Computed values

r2SCAN+SOC gives InPd2Ta (P4/mmm, No. 123) (on the lattice of ZrPd2In) a N(E) within ~0.2 eV of E_F of 0.663 states/eV per atom and a mean magnitude of the group velocity on the Fermi surface of 3.447 10⁵ m/s. r2SCAN gives Al2STe (P4/mmm, No. 123) (remark: without LO-TO splitting) a highest-frequency Γ mode without LO–TO splitting of 289 cm^-1. r2SCAN+SOC predicts that Al2Cd3Sr (P6/mmm, No. 191) (on the lattice of SrAg3Al2) has a N(E) within ~0.2 eV of E_F of 0.280 states/eV per atom. v2-sregTM predicts that HfSe2Te6Zr3 (P2/m, No. 10) (-2.4% biaxial strain in the (010) plane) has a N(E) within ~0.4 eV of E_F of 0.256 states/eV per atom. r2SCAN gives CuInSi2O6 (R3) a V/N of 9.8 Å^3/atom. SevenNet-0 (machine-learned potential) gives Sn3U (P4/mmm, No. 123) (+3% biaxial strain in the (110) plane) a strain-induced change in total energy of 12.62 meV atom⁻¹ and a direction-averaged in-plane stress σ_ip (positive for tension) of 2.780 GPa. HSE12s predicts that AuPd4 (I4/mmm, No. 139) has a N(E) within ~0.2 eV of E_F of 0.902 states/eV per atom. PBEsol+SOC predicts that Pt2Se5TeV (Cm, No. 8) has a N(E) within ~0.2 eV of E_F of 0.334 states/eV per atom, a largest local spin magnetic moment μ_spin of 0.876 μ_B and a magnitude of the largest atomic orbital magnetic moment of 0.008 μ_B. rVV10 predicts that C18H4I4N4S4 (P-1, No. 2) (at 4 GPa) (remark: doubtful) has a m_e* of 0.83 m₀. PET-MAD-S 1.6 (machine-learned potential) gives Au3SbSr4 (I4/mmm, No. 139) a V/N of 29.0 Å^3/atom. r2SCAN predicts that TiWAl10 (P312) (+1% biaxial strain in the (0001) plane) has a N(E) within ~0.4 eV of E_F of 0.383 states/eV per atom and a spin polarization near the Fermi level of -20.91 %. Measurements on unstrained La2O3 (P-3m1) find a band gap of 6.0 eV (indirect, approximate). r2SCAN gives La2O3 (Pnma, No. 62) (+0.5% biaxial strain in the (100) plane) a calculated VBM–CBM gap of 2.93 eV. r2SCAN gives GaInP2 (P3m1, No. 156) (+1.5% biaxial strain in the (0001) plane) a hole conductivity effective mass (directional harmonic mean) of 0.257 m₀, a strain-induced change in total energy of 4.942 meV atom⁻¹ and a direction-averaged in-plane stress σ_ip (positive for tension) of 2.343 GPa. rVV10 gives CrPt6Sn (P4/mmm, No. 123) a magnetic moment of 0.37 μB per atom. GW (G0W0 from r2SCAN) gives F6MoNi (R-3, No. 148) a calculated smallest direct gap of 2.753 eV. r2SCAN gives CdS2Te2Zn3 (R3m, No. 160) a V/N of 25.3 Å^3/atom. r2SCAN gives Co3Fe3Ni2 (Immm, No. 71) a N(E) within ~0.2 eV of E_F of 0.421 states/eV per atom, a spin polarization near the Fermi level of -36.65 %, an arithmetic mean of the Voigt and Reuss shear moduli of 90.98 GPa, a Young's modulus (Voigt–Reuss–Hill average) of 237.3 GPa, a largest local spin magnetic moment μ_spin of 3.075 μ_B and a Poisson's ratio ν_H in the Hill approximation of 0.304. HSE06 predicts that Au2CdGeSe3Te (Cm, No. 8) has a calculated VBM–CBM gap of 0.36 eV. LDA gives NaLa2Se3 (P-3m1) a N(E) within ~0.2 eV of E_F of 0.330 states/eV per atom. PBEsol+SOC gives CrSe (P63/mmc, No. 194) a calculated VBM–CBM gap of 0.00 eV. HSE03 gives Ba2Sr4N3H3 (C2/m) (+1% biaxial strain in the (010) plane) a calculated smallest direct gap of 2.413 eV, a strain-induced change in total energy of 0.991 meV atom⁻¹ and a direction-averaged in-plane stress σ_ip (positive for tension) of 0.758 GPa. PBEsol predicts that Ti2InGe (P4/mmm) has a N(E) within ~0.2 eV of E_F of 0.519 states/eV per atom, a mean magnitude of the group velocity on the Fermi surface of 3.857 10⁵ m/s, an arithmetic mean of the Voigt and Reuss shear moduli of 38.34 GPa, a Young's modulus (Voigt–Reuss–Hill average) of 103.8 GPa, a C11 of 203.3 GPa and a C12 of 69.90 GPa. PBEsol+D3(BJ) gives hexagonal Al4C4Si (at 3 GPa) a hole conductivity effective mass (directional harmonic mean) of 1.085 m₀. PBEsol predicts that HgO6Ta2 (P42/mnm, No. 136) (+1.5% biaxial strain in the (001) plane) has a strain-induced change in total energy of 3.636 meV atom⁻¹ and a direction-averaged in-plane stress σ_ip (positive for tension) of 3.390 GPa. SevenNet-0 (machine-learned potential) predicts that AlBa2O6Ta (Fm-3m, No. 225) has a K_0 of 155 GPa. PET-OMat-S (machine-learned potential) gives Ge4Ti3Zr2 (P21/c, No. 14) (+1.6% biaxial strain in the (001) plane) a V/N of 17.7 Å^3/atom. LDA predicts that Cu5O12V4 (C2/c, No. 15) has a N(E) within ~0.4 eV of E_F of 0.542 states/eV per atom, a spin polarization near the Fermi level of 37.14 % and a largest local spin magnetic moment μ_spin of 0.686 μ_B. HSEsol predicts that Co4Hf3V (P4/mmm, No. 123) has a magnetic moment of 0.65 μB per atom. r2SCAN gives HfPd8Pt4Zr3 (I4/mmm, No. 139) a N(E) within ~0.4 eV of E_F of 0.458 states/eV per atom. PBEsol predicts that AgBiCa2S4 (P2/m, No. 10) (on the lattice of Ca2AgBiSe4) has an arithmetic mean of the Voigt and Reuss shear moduli of 12.25 GPa, a Young's modulus (Voigt–Reuss–Hill average) of 33.13 GPa, a Poisson's ratio ν_H in the Hill approximation of 0.352, a polycrystalline longitudinal sound velocity of 3.503 km s⁻¹ and a polycrystalline shear wave velocity of 1.674 km s⁻¹. PET-OMat-S (machine-learned potential) predicts that CuNbPtW (Pmm2, No. 25) (remark: without LO-TO splitting) has a highest-frequency Γ mode without LO–TO splitting of 233 cm^-1. LDA predicts that CSe2 (P42/mnm) (at 3 GPa) has a m_e* of 0.48 m₀.